m-zirconium dioxide, H at an interstitial site, net spin moment: 1 μB for charge 0, 0 μB for charge -1, metastable defect configuration for charge 0 / r²SCAN (remark: one charge is never the lowest (negative U); such energies were too low in their lab check) / vertical emission energy for recombination of a conduction band electron with the defect in charge state 0 0.41 eV / Franck-Condon photoionization energy for electron release from charge -1 3.68 eV
zinc-blende Si0.5Ge0.5, Tc incorporated on the Si sublattice, alloy with ordered site occupancy, spin-only moment 2 μ_B at charge state +1, 1 μ_B at charge state 0 / HSE (remark: such energies were too low in their lab check) / vertical emission energy for recombination of a conduction band electron with the defect in charge state +1 0.99 eV / vertical optical transition energy for hole ionization at q = +1 0.10 eV
β-silicon nitride, Si-on-N antisite defect, N sublattice position coordinated by 3 Si atoms, mean separation 1.73 Å, total spin magnetization 1 μB (charge state +2), 0 μB (charge state +1) / r²SCAN (remark: one charge would lose its carrier to a band; such energies were too low in their lab check) / vertical emission energy for recombination of a conduction band electron with the defect in charge state +2 4.47 eV / vertical optical transition energy for hole ionization at q = +2 0.51 eV
zircon-type hafnium orthosilicate, Si vacancy defect, spin magnetic moments of 3 and 2 μB in charge states +1 and 0, respectively / r²SCAN (remark: the same atoms are lower as another defect; the spin is unsure; such energies were too low in their lab check) / vertical emission energy for recombination of a conduction band electron with the defect in charge state +1 4.18 eV / vertical optical transition energy for hole ionization at q = +1 1.81 eV
MgO (space group Fm-3m), P on O's site, net spin 1 μB at charge +4 and 0 μB at charge +3 / DD-r2SCAN (remark: it has rearranged away from the named sites; one charge is never the lowest (negative U); an unsure charge correction; such values missed their lab check) / vertical emission energy for recombination of a conduction band electron with the defect in charge state +4 4.89 eV / Franck-Condon photoionization energy for electron release from charge +3 7.56 eV / vertical PL energy, valence band hole captured by the defect at q = +3 1.07 eV / vertical optical transition energy for hole ionization at q = +4 3.74 eV
monoclinic hafnia (space group P2_1/c), Rh incorporated on the Hf sublattice, net spin moment: 0 μB for charge -3, 1 μB for charge -4, metastable defect configuration for charge -3 / DD-r2SCAN (remark: a lower electronic state was found; one charge is never the lowest (negative U); the host also self-traps holes; such values missed their lab check) / vertical PL energy, valence band hole captured by the defect at q = -4 3.71 eV
beta-Ga2O3 (space group C2/m), interstitial N, net spin 2 μB at charge +1 and 1 μB at charge 0, in a metastable form at charge +1 / HISS (remark: the host also self-traps holes; such values missed their lab check) / vertical PL energy, valence band hole captured by the defect at q = 0 1.19 eV / vertical optical transition energy for hole ionization at q = +1 4.36 eV
silicon-I, pair made of O at an interstitial site and a substitutional Se atom, spin magnetic moments of 1 and 0 μB in charge states +1 and 0, respectively / HSE (remark: such energies were too low in their lab check) / vertical emission energy for recombination of a conduction band electron with the defect in charge state +1 0.16 eV / Franck-Condon photoionization energy for electron release from charge 0 0.21 eV / vertical PL energy, valence band hole captured by the defect at q = 0 0.93 eV / vertical optical transition energy for hole ionization at q = +1 0.98 eV